DFT results

| Crystal | Theory | Remark | Work of separation [J/m²] |
|---|---|---|---|
| Fm-3m Rh(111) on Aea2 Si2CN4(100) | r2SCAN+rVV10 | this method failed a lab check: work of separation | 1.95 |